Within r2SCAN+rVV10, a C atom (in C6H10; bonded to 3 H and C; one of 2 alike) of reacted 3-hexyne (inserted into a surface Si-O bond) on dried amorphous SiO2, with strained, exposed Si and 1.4 free OH per nm² (coverage 0.69 per nm²) (remark: one small patch, and a learned potential made the glass; the surface is metastable, as it has a lower form; other products may be lower) is found to have a bond length C-H of 1.09 Å, a bond length C-C of 1.53 Å and a height above the adsorbate-free surface's top heavy atom of 0.6 Å.